Computed values

Within r2SCAN+rVV10, NaCl (100) (Fm-3m) on a La₂O₂Te (102) (I4/mmm) substrate is found to have a work of separation of 0.627 J/m², a shortest distance across of 2.34 Å and an interface dipole of 0.190 eV.
Pnnm PtO2(100) on R-3m Ba3V2O8(01-12) was studied in r2SCAN+rVV10, where its work of separation equals 1.56 J/m², its shortest distance across equals 2.00 Å and its interface dipole equals 2.45 eV.
Fe (110) (Im-3m) on a LaGaO₃ (100) (Pnma) substrate was studied in r2SCAN+rVV10 (remark: this method failed a lab check: work of separation), where its work of separation equals 2.07 J/m².
Within r2SCAN+rVV10, Rh (110) (Fm-3m) on a Cu₃Au (110) (Pm-3m) substrate, fit 3 is found to have a work of separation of 4.85 J/m², a shortest distance across of 2.57 Å and a contact potential of 0.151 eV.
Within r2SCAN+rVV10, MgF₂ (100) (P4₂/mnm) on a LiRhO₂ (10-14) (R-3m) substrate, fit 2 is found to have a work of separation of 0.949 J/m², a shortest distance across of 1.83 Å and an interface dipole of 1.15 eV.
Within r2SCAN+rVV10, TiC (100) (Fm-3m) on a SrS (100) (Fm-3m) substrate (remark: this method failed a lab check: work of separation) is found to have a work of separation of 0.628 J/m².
KCl (100) (Fm-3m) on an AgAlSe₂ (101) (I-42d) substrate was studied in r2SCAN+rVV10, where its work of separation equals 0.341 J/m², its shortest distance across equals 2.26 Å and its interface dipole equals -1.43 eV.
MgF₂ (100) (P4₂/mnm) on an YTaO₄ (010) (P2/c) substrate was studied in r2SCAN+rVV10, where its work of separation equals 1.36 J/m², its shortest distance across equals 2.09 Å and its interface dipole equals 0.619 eV.
TaS₂ (0001) (P6₃/mmc) on a Hf (0001) (P6₃/mmc) substrate was studied in r2SCAN+rVV10, where its work of separation equals 3.39 J/m², its shortest distance across equals 2.51 Å and its contact potential equals 1.49 eV.
Within r2SCAN+rVV10, Fm-3m Cu(110) on Fm-3m Ni(110), fit 3 is found to have a work of separation of 4.86 J/m², a shortest distance across of 2.48 Å and a contact potential of 0.226 eV.
ZnS (110) (F-43m) on a CsS (101) (Immm) substrate, fit 3 was studied in r2SCAN+rVV10, where its work of separation equals 0.163 J/m², its shortest distance across equals 3.57 Å and its interface dipole equals 0.723 eV.
Within r2SCAN+rVV10, Fm-3m Li2Se(110) on Fd-3m Ge(110), fit 2 is found to have a work of separation of 1.08 J/m², a shortest distance across of 2.54 Å and an interface dipole of -1.48 eV.
Within r2SCAN+rVV10, F-43m CdSe(110) on P21/c SrBiO3(10-1) is found to have a work of separation of 0.949 J/m², a shortest distance across of 2.22 Å and an interface dipole of 1.78 eV.
a film of Co (0001) on rutile-structured GeO₂ (110) was studied in r2SCAN+rVV10 (remark: this method failed a lab check: a work of adhesion's change between two substrates), where its work of separation equals 1.58 J/m², its work of adhesion (at most twice the metal's surface energy) equals 1.58 J/m² and its contact angle equals 112 degrees.
NbN (10-10) (P-6m2) on a CaS (100) (Fm-3m) substrate was studied in r2SCAN+rVV10 (remark: this method failed a lab check: work of separation), where its work of separation equals 0.413 J/m².
BiOI (001) (P4/nmm) on a BaTe₃ (100) (P-42₁m) substrate, fit 2 was studied in r2SCAN+rVV10, where its work of separation equals 0.189 J/m², its shortest distance across equals 3.60 Å and its interface dipole equals -0.125 eV.
P4/mmm BaNb7O9(001) on I41/amd Mo2N(001), fit 2 was studied in r2SCAN+rVV10, where its work of separation equals 1.57 J/m², its shortest distance across equals 2.28 Å and its contact potential equals -0.576 eV.
ZnF₂ (100) (P4₂/mnm) on a Ta₃N₅ (001) (Cmcm) substrate was studied in r2SCAN+rVV10, where its work of separation equals 1.18 J/m², its shortest distance across equals 1.96 Å and its interface dipole equals 1.29 eV.
Within r2SCAN+rVV10, Ni₂Ge (001) (Pnma) on a MgO (100) (Fm-3m) substrate (remark: this method failed a lab check: work of separation) is found to have a work of separation of 1.15 J/m².
Within r2SCAN+rVV10, Fm-3m Pd(100) on P-6m2 NbN(10-12), fit 2 is found to have a work of separation of 4.60 J/m², a shortest distance across of 2.51 Å and a contact potential of 1.12 eV.
Within r2SCAN+rVV10, KCl (100) (Fm-3m) on a Na₃OCl (100) (Pm-3m) substrate is found to have a work of separation of 0.724 J/m², a shortest distance across of 2.55 Å and an interface dipole of -0.681 eV.
BaZrO₃ (100) (Pm-3m) on a PbS (100) (Fm-3m) substrate was studied in r2SCAN+rVV10, where its work of separation equals 1.30 J/m², its shortest distance across equals 2.68 Å and its interface dipole equals -0.285 eV.
Within r2SCAN+rVV10, SrO (100) (Fm-3m) on a Si (100) (Fd-3m) substrate is found to have a work of separation of 0.874 J/m², a shortest distance across of 1.67 Å and an interface dipole of -3.04 eV.
Within r2SCAN+rVV10, PtCoO₂ (0001) (R-3m) on a BiTi₈O₇ (010) (Cmmm) substrate is found to have a work of separation of 4.99 J/m², a shortest distance across of 2.38 Å and a contact potential of 2.21 eV.
Within r2SCAN+rVV10, Ir₂P (111) (Fm-3m) on a La₂O₃ (0001) (P-3m1) substrate (remark: this method failed a lab check: work of separation) is found to have a work of separation of 1.49 J/m².
Within r2SCAN+rVV10, CaTe (100) (Fm-3m) on a CdTe (100) (F-43m) substrate, fit 2 is found to have a work of separation of 0.674 J/m², a shortest distance across of 3.12 Å and an interface dipole of -0.859 eV.
MgO (100) (Fm-3m) on a Ba₃MgNb₂O₉ (01-11) (P-3m1) substrate was studied in r2SCAN+rVV10, where its work of separation equals 2.10 J/m², its shortest distance across equals 2.09 Å and its interface dipole equals -0.552 eV.
Within r2SCAN+rVV10, Pr₂O₂S (01-11) (P-3m1) on a PbBr₂ (101) (Pnma) substrate is found to have a work of separation of 0.459 J/m², a shortest distance across of 2.31 Å and an interface dipole of -0.587 eV.
Fm-3m SrF2(111) on I41/amd YVO4(100) was studied in r2SCAN+rVV10, where its work of separation equals 0.919 J/m², its shortest distance across equals 2.19 Å and its interface dipole equals -0.436 eV.
Within r2SCAN+rVV10, Co(0001) on In2O3(110) (bixbyite structure) (remark: this method failed a lab check: a work of adhesion's change between two substrates) is found to have a work of separation of 2.00 J/m², a work of adhesion (at most twice the metal's surface energy) of 2.00 J/m² and a contact angle of 102 degrees.
Within r2SCAN+rVV10, WO₃ (001) (P4/nmm) on a ZnGa₂S₄ (100) (I-4) substrate is found to have a work of separation of 0.164 J/m², a shortest distance across of 2.96 Å and an interface dipole of 0.268 eV.
Within r2SCAN+rVV10, Au (110) (Fm-3m) on a Bi₂MgO₆ (110) (P4₂/mnm) substrate (remark: this method failed a lab check: work of separation) is found to have a work of separation of 1.56 J/m².